Within hybrid DFT (HSE06), the F–C complex (F$_{\mathrm{O}}$–C$_{\mathrm{O}}$) in α-quartz silica (P3$_2$21, #154) (net spin 1 μB at charge +2 and 0 μB at charge +1, in a metastable form at charge +1) (remark: one charge is never the lowest (negative U); the pair isn't bound at some charges) is found to have a generalized coordinate change ΔQ, charge states +2/+1 of 8.17 amu^½ Å and a largest atom displacement on changing charge state, +2/+1 of 1.03 Å.

The Ta–Sn complex (Ta$_{\mathrm{Hf}}$–Sn$_{\mathrm{Hf}}$) in monoclinic hafnium oxide (P2$_1$/c, #14) (net spin 0 μB at charge -1 and 1 μB at charge -2, in a metastable form at charge -1) was studied in HISS, where its generalized coordinate change ΔQ, charge states -1/-2 equals 1.67 amu^½ Å and its largest atom displacement on changing charge state, -1/-2 equals 0.12 Å.

Within DD-r2SCAN, the vacancy–Si complex (V$_{\mathrm{Ga}}$–Si$_{\mathrm{Ga}}$) in wurtzite gallium nitride (P6$_3$mc, #186) (net spin 1 μB at charge +1 and 2 μB at charge 0) (remark: the spin is unsure; may be a broken-symmetry spin state) is found to have a generalized coordinate change ΔQ, charge states +1/0 of 1.83 amu^½ Å and a largest atom displacement on changing charge state, +1/0 of 0.16 Å.

Within HISS, Ir incorporated on the Zn sublattice in wurtzite zinc oxide (net spin 1 μB at charge +2 and 2 μB at charge +1) is found to have a generalized coordinate change ΔQ, charge states +2/+1 of 2.95 amu^½ Å and a largest atom displacement on changing charge state, +2/+1 of 0.23 Å.

Al on Si's site next to C on Si's site in beta-Si3N4 (P63/m) (net spin 0 μB at charge -1 and 1 μB at charge -2) was studied in DFT (r2SCAN) (remark: the pair isn't bound at some charges), where its generalized coordinate change ΔQ, charge states -1/-2 equals 3.32 amu^½ Å and its largest atom displacement on changing charge state, -1/-2 equals 0.48 Å.

Within hybrid DFT (HSE06), Zn_Hf defect near the interface between amorphous HfO$_2$ and the amorphous InGa$_3$Zn$_2$O$_8$ beneath it (5.6 Å into the amorphous HfO2 from interface 2, at a site bonded to 7 O) (remark: one site in one model; a metastable level; involves a charge at which the stack's own anions bond to each other; not converged with the cell's size; this method missed its lab check; includes rebonding) is found to have an offset ΔQ of the potential energy minima in the configuration coordinate diagram, +2/+1 of 7.2 amu^½ Å.

A vacancy of Ge next to a vacancy of Ge in diamond-cubic Ge (Fd-3m) (net spin 1 μB at charge -1 and 2 μB at charge -2) was studied in DD-r2SCAN (remark: the spin is unsure; a lower electronic state was found; less sure for a partly filled level; depends on the cell's size), where its generalized coordinate change ΔQ, charge states -1/-2 equals 1.15 amu^½ Å and its largest atom displacement on changing charge state, -1/-2 equals 0.04 Å.

Within HISS, N on O's site in ZrSiO4 (I41/amd) (net spin 2 μB at charge +3 and 1 μB at charge +2, in a metastable form at charge +2) (remark: one charge is never the lowest (negative U); the same atoms are lower as another defect) is found to have a generalized coordinate change ΔQ, charge states +3/+2 of 3.62 amu^½ Å and a largest atom displacement on changing charge state, +3/+2 of 0.57 Å.

Within DFT (r2SCAN), the Pt–N complex (Pt$_{\mathrm{Si}}$–N$_{\mathrm{Si}}$) in diamond cubic silicon (net spin 0 μB at charge +1 and 1 μB at charge 0) (remark: one charge is never the lowest (negative U)) is found to have a generalized coordinate change ΔQ, charge states +1/0 of 1.30 amu^½ Å and a largest atom displacement on changing charge state, +1/0 of 0.08 Å.

Within HISS, the vacancy–Be complex (V$_{\mathrm{C}}$–Be$_{\mathrm{C}}$) in cubic diamond (carbon) (net spin 0 μB at charge 0 and 1 μB at charge -1) is found to have a generalized coordinate change ΔQ, charge states 0/-1 of 1.00 amu^½ Å and a largest atom displacement on changing charge state, 0/-1 of 0.31 Å.

V_O near the Al$_2$O$_3$/In$_{0.5}$Ga$_{0.5}$As(110) interface (4.2 Å into the amorphous Al2O3 from interface 2, the lower (110) face of In0.5Ga0.5As against Al2O3, at a site bonded to 3 Al) was studied in hybrid DFT (HSE06) (remark: one site in one model; one charge is only metastable; includes a wider rearrangement of the stack; a lower structure may be missing; this method missed its lab check; includes rebonding), where its offset ΔQ of the potential energy minima in the configuration coordinate diagram, +2/+1 equals 19.8 amu^½ Å.

Within hybrid DFT (HSE06), the C_Si defect near the polar-face SiO$_2$/4H-SiC interface (0.9 Å into the amorphous SiO2 from interface 2, the C face, (000-1), of 4H-SiC against SiO2, at a site bonded to 1 C + 3 O) (remark: one site in one model; one charge is only metastable; this method missed its lab check; includes rebonding) is found to have an offset ΔQ of the potential energy minima in the configuration coordinate diagram, 0/-2 of 7.1 amu^½ Å.

Within DFT (r2SCAN), a N-site vacancy in zinc blende boron nitride (net spin 1 μB at charge 0 and 0 μB at charge -1) is found to have a generalized coordinate change ΔQ, charge states 0/-1 of 1.68 amu^½ Å and a largest atom displacement on changing charge state, 0/-1 of 0.23 Å.

P incorporated on the O sublattice in monoclinic gallium oxide (on the O site with 3 Ga neighbours at a mean 1.87 Å, net spin 1 μB at charge +2 and 0 μB at charge +1, in a metastable form at charge +2) was studied in HISS (remark: one charge is never the lowest (negative U)), where its generalized coordinate change ΔQ, charge states +2/+1 equals 2.65 amu^½ Å and its largest atom displacement on changing charge state, +2/+1 equals 0.19 Å.

Within HISS, Ca incorporated on the Y sublattice in cubic yttrium oxide (on the Y site with 6 O neighbours at a mean 2.28 Å, net spin 1 μB at charge 0 and 0 μB at charge -1) (remark: the same atoms are lower as another defect) is found to have a generalized coordinate change ΔQ, charge states 0/-1 of 2.90 amu^½ Å and a largest atom displacement on changing charge state, 0/-1 of 0.17 Å.

Within DD-r2SCAN, Cu incorporated on the Ti sublattice in rutile titanium dioxide (net spin 3 μB at charge 0 and 2 μB at charge -1) (remark: the same atoms are lower as another defect; depends on the cell's size) is found to have a generalized coordinate change ΔQ, charge states 0/-1 of 3.20 amu^½ Å and a largest atom displacement on changing charge state, 0/-1 of 0.23 Å.